r²SCAN with semicore states predicts that a Zn atom (bonded to 5 O at 1.96 to 2.21 Å) in gallium zinc oxide (amorphous, 1 Ga per 1 Zn) (defect-free, quenched sample 8) (remark: such values missed their lab check; a learned potential made the glass) has a quadrupole coupling C_Q of ⁶⁷Zn of -24.5 MHz. HISS gives an extra carbon atom in an interstitial position near the Al2O3/SiC(0001) boundary (4H polytype) (0.5 Å into the amorphous Al2O3 from interface 2, the C face, (000-1), of 4H-SiC against Al2O3, bonded to 1 C + 3 Si at charge +2, bonded to 2 Al + 1 C + 1 Si at charge -4) (remark: one site in one model; the glass itself may hold the carrier; includes a wider rearrangement of the stack; involves a charge that breaks a bond of the interface's own; not converged with the cell's size; the same calculation in HSE06 missed its lab check) a transition level above valence band of 4H-SiC (-2/-3) of 3.19 eV. r²SCAN on HSE06 geometries predicts that Br on O's site in bixbyite In2O3 in Ia-3 (charge +2, spin 1/2, about C1 symmetry, nucleus: In with 4 O at 2.05 to 2.13 Å and 1 Br at 2.48 Å, 2.54 Å from the atom with the most spin) has a quadrupole coupling eQVzz/h of ¹¹⁵In of 339 MHz and a net spin on the atom (in its Voronoi cell) of -0.001 electrons. r²SCAN+rVV10 predicts that the band of the bend of OH bonded to Hf and Si (one mode per cell) at the reacting site before the step O-HfBr3* + NH3 → O-HfBr2(NH2)* + HBr (earlier: HfBr4 binds at O-H and loses Br as HBr) on α-cristobalite SiO2(101) with 4.9 single silanols per nm² (1.6 nm² cell) (remark: not checked against measurements) has an infrared intensity (per cell, field normal to the surface) of 100 km/mol. r²SCAN on HSE06 geometries gives Ti-site Ni in tetragonal strontium titanate in I4/mcm (charge -1, spin 1/2, about C1 symmetry, nucleus: Ni with 6 O at 1.90 to 2.06 Å, part of the defect and with the most spin) (remark: transition-metal guests' couplings missed their lab check; some of the distortion may be the host's own; the orbital term is left out, and may be large) an axial ⁶¹Ni hyperfine coupling b (A∥ = a + 2b) of -65.3 MHz. HSE06 ΔSCF gives a Si atom (bonded to 2 O at 1.61 to 1.64 Å, 1 N at 1.70 Å and 1 Si at 2.42 Å; 1.3 Å from the defect's centre; 0.1 Å into the amorphous Si3N4 from the interface) at an O vacancy (charge -1; spin moment 1 μB; 0.3 Å into the amorphous Si3N4 from the interface) in a stack of SiO2-on-Si3N4 structure (remark: atoms' shifts narrowly missed their lab check; one small model of the interface; the mean of any spin-split line; the carrier is trapped on other atoms nearby; the frozen core made Si's shifts 12% too large in test molecules) a core-level Si 2p binding-energy shift (relative to the same atom without the defect) of -1.49 eV. r2SCAN meta-GGA gives an O atom (bonded to 2 In and 2 Ga; 3.32 Å from the defect) at interstitial H (charge -1; as H on metal; nearest metals In at 1.9 Å, In at 1.9 Å, In at 2.4 Å, In at 3.1 Å and In at 3.2 Å) in indium gallium oxide (amorphous, 3 In per 1 Ga) (remark: not checked against measurements; a learned potential made the glass; usually not the lowest form at this charge; without the cell's charged background, about 0.2 eV higher per unit of positive charge; with the core hole its sign may differ) an initial-state O 1s binding-energy shift (relative to its element's mean in the defect-free film) of -0.15 eV and an initial-state O 1s binding-energy shift (relative to the same atom without the defect) of 0.02 eV. PBEsol on HSE06 geometries predicts that a N-on-B antisite defect neighboring B-site Al in hexagonal boron nitride (at the measured lattice, charge +1, spin 1/2, about C1 symmetry, nucleus: N with 3 B at 1.42 to 1.45 Å, 2.89 Å from the atom with the most spin) has an isotropic ¹⁴N hyperfine coupling a of 0.50 MHz, an axial ¹⁴N hyperfine coupling b (A∥ = a + 2b) of 1.79 MHz, a quadrupole coupling eQVzz/h of ¹⁴N of -0.31 MHz and a net spin on the atom (in its Voronoi cell) of 0.033 electrons. RPBE on rescaled r²SCAN geometries predicts that N bound to the C vacancy in orthorhombic dimolybdenum carbide in Pbcn (remark: not checked against measurements; the lowest interstitial has a host atom off its site, which may take a high barrier to reach; in the undisturbed crystal it would dissolve less, bind to vacancies more strongly and perhaps move faster) has a log10 of the vacancies per host atom needed to trap half of the N (100 °C) of -27.0, a log10 of the vacancies per host atom needed to trap half of the N (400 °C) of -15.0 and a log10 of the vacancies per host atom needed to trap half of the N (800 °C) of -9.4. r2SCAN meta-GGA gives the bcc Mo(110) / Ca-terminated CrB-type CaSi(010) junction (listed from the bottom up, matched at 15:6 surface cells, strained by up to 0.5%, each crystal's close-packed rows turned from the last one's by 19°) (remark: an idealized interface; a layer is distorted or partly rebuilt; a lower structure may exist) an interlayer spacing (between the lower Mo and the upper CaSi) of 2.44 Å. harmonic transition-state theory on optB88-vdW//rev-vdW-DF2 predicts that the reaction HfH(NH2)CpCl2* → HfH(NH2)CpCl* + Cl* on Hf/N-terminated HfN(100) (remark: the same calculation in rev-vdW-DF2 missed its lab check on barriers) has a log10 of the forward rate constant in s⁻¹ (200 °C) of 9.6, a log10 of the forward rate constant in s⁻¹ (300 °C) of 10.1, a log10 of the forward rate constant in s⁻¹ (400 °C) of 10.4 and a log10 of the backward rate constant in s⁻¹ (300 °C, per site at unit coverages) of 6.3. HSE06 on r²SCAN geometries gives C substituting for Ga at the As-core vacancy-type Frank partial dislocation in cubic gallium arsenide in F-43m (Burgers vector 1/3⟨111⟩, line along ⟨110⟩, fault plane (111), lowest core structure found, one defect per 16.0 Å of line) (remark: the same calculation in r2SCAN missed its lab check in Si; the clean core has a lower form, which was corrected for) a binding energy to the dislocation (positive if they attract, Fermi level 0.26 eV above the valence band) of 1.04 eV and a binding energy to the dislocation (positive if they attract, Fermi level 1.22 eV above the valence band) of 1.84 eV. HSE06 on r²SCAN geometries gives an O atom (bonded to 2 In and 1 Ga; 2.89 Å from the defect) at an O vacancy holding one H (charge +1; as H on metal; the missing O was bonded to 1 In and 2 Ga; nearest metals Ga at 1.8 Å, Ga at 2.0 Å, In at 2.6 Å, In at 3.3 Å and In at 3.3 Å) in indium gallium oxide (amorphous, 2 In per 1 Ga) (remark: such values missed their lab check; a learned potential made the glass) a quadrupole coupling C_Q of ¹⁷O of 3.83 MHz. RPBE//r²SCAN+rVV10 gives an originally bare a-Al2O3 slab with 5.4 S atoms/nm² substituted on O sites (1.11 nm² cell) (remark: a rebuilt layer, which a real surface needn't reach; one patch of a glass that a learned potential made) a shift of the vacuum level from the unmodified surface (against the potential deep in the slab) of 1.20 eV. HSE06 hybrid DFT predicts that a substitutional Se dopant neighboring a substitutional Pt dopant in silicon (charge +1, spin 1/2, about C1 symmetry, nucleus: Si with 3 Si at 2.33 to 2.37 Å and 1 Pt at 2.34 Å, 2.34 Å from the atom with the most spin) (remark: sensitive to the k-mesh; rough, as it's sensitive to the k-mesh; the isotropic part lacks core polarization) has an isotropic ²⁹Si hyperfine coupling a of -104 MHz and an axial ²⁹Si hyperfine coupling b (A∥ = a + 2b) of -21.9 MHz. DD-PBE0 on HSE06 geometries gives Sn-site Zn neighboring Sn-site Ta in rutile tin dioxide (charge 0, spin 1/2, about Cs symmetry, nucleus: Sn with 6 O at 2.01 to 2.08 Å, 4.7 Å from the atom with the most spin) a net spin on the atom (in its Voronoi cell) of 0.000 electrons. r2SCAN meta-GGA gives an O atom (bonded to 3 Ga and 1 Zn; 3.12 Å from the defect) at an O vacancy holding one H (charge +1; as H on metal; the missing O was bonded to 1 In, 2 Ga and 1 Zn; nearest metals Ga at 1.8 Å, Zn at 2.1 Å, Ga at 2.3 Å, In at 2.4 Å and Ga at 3.5 Å) in amorphous indium gallium zinc oxide with an atomic ratio of In:Ga:Zn = 1:4:1 (remark: not checked against measurements; a learned potential made the glass; without the cell's charged background, about 0.2 eV higher per unit of positive charge; with the core hole its sign may differ) an initial-state O 1s binding-energy shift (relative to its element's mean in the defect-free film) of 0.02 eV and an initial-state O 1s binding-energy shift (relative to the same atom without the defect) of 0.17 eV. RPBE at r²SCAN's lattice predicts that Al-site Ge neighboring Al-site B in aluminum nitride (charge -1, Cs symmetry, local vibrational mode: the only one, mainly a stretch of N-B) has a harmonic wavenumber of 1305 cm-1. harmonic transition-state theory on RPBE//rev-vdW-DF2 predicts that the reaction SiH3CH3* → SiH2CH3* + H* on Si-terminated NbSi2(10-12) precovered with 7.8 CH3 per nm² (1.53 nm² cell) (remark: the surface itself rearranges; the barrier may be far too high, as the path may not begin at the reactant's lowest pose; the layer rearranges into a higher form than its reference, and a lower one may exist; may include a further rebuilding of the surface; the reactant is unbound in this method, so this means little) has a log10 of the forward rate constant in s⁻¹ (200 °C) of -1.4, a log10 of the forward rate constant in s⁻¹ (300 °C) of 0.6 and a log10 of the forward rate constant in s⁻¹ (400 °C) of 2.0. optB88-vdW//rev-vdW-DF2 predicts that the reaction Al(CH3CH(CH2)CH3)2(dmap)* → Al(CH3CH(CH2)CH3)2* + dmap* on Al-terminated NiAl(100) (dmap: 1-dimethylamino-2-propoxide) (remark: the same calculation in rev-vdW-DF2 missed its lab check) has an activation barrier from the adsorbed reactant of 0.76 eV and an energy of the transition state relative to the gas-phase reactant of -2.06 eV. RPBE//rev-vdW-DF2 gives the reaction Si2Cl6* → SiCl2SiCl3* + Cl* on Si-terminated CoSi2(111) precovered with 1.3 iPr-amd per nm² (1.49 nm² cell, iPr-amd: N,N'-diisopropylacetamidinate) (remark: the reactant is unbound in this method, so this means little) an activation barrier from the adsorbed reactant of 1.80 eV. optB88-vdW//rev-vdW-DF2 predicts that Pt(CH3)3Cp adsorbed on Si-terminated PtSi(011) (axes b < a < c) precovered with 15.8 Si per nm² (1.58 nm² cell) (remark: the same calculation in rev-vdW-DF2 missed its lab check on clean surfaces; the search may have missed a lower arrangement of the layer) has a formation energy (against Pt(CH3)3Cp(g)) of -0.78 eV. DFT (PBEsol) predicts that B on an interstitial site at the 90° (edge) 1/2⟨111⟩ dislocation in cubic niobium in Im-3m (Burgers vector 1/2⟨111⟩, line along ⟨112⟩, glide plane (110), one defect per 8.0 Å of line) has a distance from B to its nearest atom (at the core) of 2.25 Å, a Löwdin charge of B (at the core) of -0.79 e, a distance of its best site from the core's centre of 0.9 Å and an excess Voronoi volume of its best site in the clean core of 1.2 %. HSE06 on r²SCAN+rVV10 geometries gives Al-doped ferroelectric ZrO2 (Pca21, 12.5% cation substitution, 3.12% of O sites vacant for charge compensation) with dopants filling adjacent (001) cation planes one after another (stress-free, Zr28Al4O62 cell, lowest unconstrained path found for polarization reversal in 32 formula units) (remark: not checked against measurements; the polar phase is strongly distorted) a switching barrier of 74.5 meV per formula unit.